Mo5B6 (molybdenum boride) (Cmmm) by r2SCAN → D_calc 8.347 g/cm3, average distance from each atom to its closest neighbor 2.046 Å, unit-cell parameter a 3.078 Å, lattice parameter b 22.37 Å, unit cell dimension c 3.147 Å, mean first-shell distance ⟨R⟩ for the Mo site 2.358 Å
Al4AsP3 (P-43m), +1.5% biaxial strain in the (111) plane, other dimensions held by GFN1-xTB (tight binding) → minimum optical phonon frequency ω_min at the Γ point (imaginary modes negative) 101.9 cm⁻¹
rock-salt CsCl (Fm-3m), (001) plane strained biaxially by -1% by PBEsol → static dielectric constant 5.8; vs expt.: unstrained CsCl (Pm-3m): static permittivity 7.2 (infrared reflectivity oscillator fit)
TiGeSi2O8 (Immm) by r2SCAN+rVV10 (remark: doubtful: it includes the strain energy of another functional's geometry) → ΔEf -2.77 eV atom⁻¹
AlBP2 (Cmm2) by rev-vdW-DF2 → D_calc 2.038 g/cm3, average distance from each atom to its closest neighbor 1.970 Å, unit-cell parameter a 3.515 Å, lattice parameter b 7.326 Å, unit cell dimension c 6.310 Å, mean first-shell distance ⟨R⟩ for the P site 1.922 Å
Pd3RuGe2Si2 (Pm) by PBE → cell volume per atom 15.3 Å^3/atom
PbCuH4 (lead copper hydride) (P4/mmm), fixed PbCdH4 cell by PBEsol → density of states within about 0.2 eV of the Fermi energy 0.310 states/eV per atom
Ni2InSb (P21) by LDA → density of states within about 0.2 eV of the Fermi energy 0.447 states/eV per atom
CuBiAsCl (R3m), under an applied pressure of 3 GPa by PBE+D3(BJ) → calculated bandgap 0.49 eV
cubic perovskite CsCaF3 (Pm-3m), -2% biaxial strain in the (001) plane by LDA → cell volume per atom 16.9 Å^3/atom
NaLuO2 (I41/amd), +2.25% biaxial strain in the (001) plane by HSE06@PBE → calculated bandgap 5.70 eV
BiSb3S6 (R3m) by PBE+D3 → C13 17.30 GPa, C33 31.21 GPa, C44 19.53 GPa, Poisson's ratio (Voigt–Reuss–Hill average) 0.224
GeSiCSn (Pmm2) by PBEsol (remark: doubtful: it includes the strain energy of another functional's geometry) → ΔEf 0.42 eV atom⁻¹
TiRuO4 (P21/c), at 2.5 GPa by PBEsol → cell volume per atom 9.4 Å^3/atom
Fe3S4 (iron sulfide) (Fd-3m) by PBE → net magnetization 0.28 μB/atom
AuBiZr2O6 (gold bismuth zirconium oxide) (P4/mmm), under an applied pressure of 6 GPa by SevenNet-0 (machine-learned potential) → cell volume per atom 13.7 Å^3/atom